Computed values

With RPBE//rev-vdW-DF2, we obtain for SiH3N(CH3)2* → SiH2N(CH3)2* + H* on the Si-terminated tetragonal WSi2(112) surface with 9.6 CO/nm² preadsorbed (surface cell area 1.24 nm²) (remark: the surface itself rearranges; the layer rearranges into a lower form than its reference; an adsorbed state may be short-lived; the layer has a lower arrangement that the search missed; the barrier may be far too high, as the path may not begin at the reactant's lowest pose; the saddle has no imaginary mode on a rigid slab; counts from the reactant's rearranged layer; the search may have missed a lower arrangement of the layer; may include a further rebuilding of the surface; the layer is metastable; the reactant is unbound in this method, so this means little) an activation barrier relative to the adsorbed reactant of 0.84 eV.
Calculations on MoOCl4* → MoOCl3* + Cl* on Mo(321) already carrying 5.4 × 10¹⁴ Si adatoms/cm² (surface cell area 1.11 nm²) with rev-vdW-DF2 (remark: this method missed its lab check on clean surfaces' barriers; it may split as it lands; further bonds break past the saddle) yield an activation barrier relative to the adsorbed reactant of 0.17 eV.